Simulation summary

Crystal & Case & Functional & Remark & s-like net spin within the atom's PAW radius [electrons] & p-electron spin moment of the atom within its PAW sphere [electrons] \\
\hline
amorphous InGaZnO$_4$ with a low mass density of 4.75 g cm⁻³ & O atom (neighbours Ga at 1.83 Å (which has 4 O), Zn at 1.96 Å (4 O), In at 2.18 Å (3 O); 3.1 Å from the defect) at an O vacancy holding one H (charge 0; as H on metal; the missing O was bonded to 2 In and 1 Zn; nearest metals In at 2.1 Å, Zn at 2.5 Å, In at 2.5 Å, Zn at 2.6 Å and Zn at 3.7 Å) & DFT (r2SCAN) & a learned potential made the glass; this form is never the stable one in HSE06 & 0.009 & 0.062 \\